Calculated properties

PBEsol on r2SCAN+rVV10 geometries run on (Ba, Hf) co-substituted perovskite SrTiO3 (4 Ba on Sr sites and 4 Hf on Ti sites per 8 formula units), single SQS, fully relaxed, space group Cc, pseudocubic a ≤ b ≤ c (remark: not checked against measurements) finished: average Born effective charge of O along the a axis = -2.91 e, mean Born effective charge Z*_bb of O = -2.89 e, avg. O Born effective charge (BEC, cc component) = -2.89 e
PBEsol on r2SCAN+rVV10 geometries run on perovskite CaTiO3 with 1 Ba for Ca and 1 Zr for Ti in 8 formula units, one quasi-random cell, stress-free, space group P1, pseudocubic axes a ≤ b ≤ c (remark: not checked against measurements) finished: average Born effective charge of O along the a axis = -3.02 e, mean Born effective charge Z*_bb of O = -2.88 e, avg. O Born effective charge (BEC, cc component) = -2.79 e
PBEsol on r2SCAN+rVV10 geometries run on (Na, Ta) co-substituted perovskite CaTiO3 (4 Na on Ca sites and 4 Ta on Ti sites per 8 formula units), single SQS, zero stress, space group P1, pseudocubic axes with a ≤ b ≤ c (remark: not checked against measurements) finished: average Born effective charge of O along the a axis = -3.08 e, mean Born effective charge Z*_bb of O = -3.03 e, avg. O Born effective charge (BEC, cc component) = -2.98 e
PBEsol on r2SCAN+rVV10 geometries run on perovskite SrZrO3 with 1 In for Zr and 1 Ta for Zr in 8 formula units, lowest arrangement found, stress-free, space group P-1, pseudocubic axes a ≤ b ≤ c (remark: not checked against measurements) finished: average Born effective charge of O along the a axis = -2.75 e, mean Born effective charge Z*_bb of O = -2.76 e, avg. O Born effective charge (BEC, cc component) = -2.77 e
PBEsol on r2SCAN+rVV10 geometries run on Ruddlesden-Popper phase Ba5Sn4O13, fully relaxed, space group I4/mmm, axes of the ideal Ruddlesden-Popper cell with a ≤ b (remark: not checked against measurements) finished: average Born effective charge of O along the a axis = -2.41 e, mean Born effective charge Z*_bb of O = -2.41 e, avg. O Born effective charge (BEC, cc component) = -2.37 e
PBEsol on r2SCAN+rVV10 geometries run on TiO2/ZrO2 superlattice (rutile phase, (101) stacking), 1 then 3 cation planes per repeat, zero-stress cell, Pc (No. 7), axes as in ideal rutile (remark: not checked against measurements) finished: average Born effective charge of O along the a axis = -2.75 e, mean Born effective charge Z*_bb of O = -2.82 e, avg. O Born effective charge (BEC, cc component) = -3.29 e